DFT results

Ag₂Ba₂Mg (P4/mbm), V_Ag[0] center, supercell size: 30 atoms, reference: pure elements; hybrid DFT (HSE06) (remark: doubtful: it includes the strain energy of another functional's geometry); formation enthalpy: 0.4 eV
AuMg₈Rh₂ (P1̄), Hᵢ[0] center, supercell size: 33 atoms, reference: pure elements; WC (remark: doubtful: it includes the strain energy of another functional's geometry); formation enthalpy: -0.4 eV
MgPd2Cu (I4/mmm), Au substituting for Pd (site 1 of 2), 1 in 16; HSEsol; electronic density of states near the Fermi level (within about 0.4 eV): 0.198 states/eV per atom
AgNi₂Si, thin (110)-oriented layer, thickness t ≈ 8 Å (ordered-cell indices), Au substitution at the outermost Ag sites; DFT-PBEsol; work function Φ: 4.9 eV
B₂Nb (P3̄m1), Si_Nb center, 1 out of 18; r2SCAN+D3(BJ); substitutional energy: 5.2 eV
La2Pt4GeSi3 (P-4m2), neutral N interstitial, 30-atom cell, from the pure elements; BEEF-vdW (remark: doubtful: it includes the strain energy of another functional's geometry); formation enthalpy: 0.9 eV
CoSiTa₄ (I422), Ta_Si[0] center, supercell size: 24 atoms, reference: pure elements; PET-OMat-S (machine-learned potential); formation enthalpy: 3.7 eV
AsHf₄PSb₂ (112̄0) (P3̄m1), 9.5 Å thick layer; r2SCAN+D3(BJ)-ATM; work function Φ: 4.1 eV
CuGeZr (P4/nmm); BEEF-vdW; electronic density of states near the Fermi level (within about 0.2 eV): 0.405 states/eV per atom
Hg₈STe₇ (Fmm2), V_Hg[0] center (site 1 of 4), supercell size: 32 atoms, reference: pure elements; hybrid DFT (HSE06) (remark: doubtful: it includes the strain energy of another functional's geometry); formation enthalpy: 1.9 eV
CoGeW (P31m), As_Ge center (9-fold site), 1 out of 9; DFT (r2SCAN); electronic density of states near the Fermi level (within about 0.4 eV): 0.652 states/eV per atom; spin polarization P close to the Fermi level: -27.07 %; total spin magnetic moment of the cell: 13.02 μB; maximum local spin moment: 1.141 μB
Ga₂Te₅ (Cmc2₁); SCAN (remark: doubtful: it includes the strain energy of another functional's geometry); formation energy from the elements: -0.2 eV atom⁻¹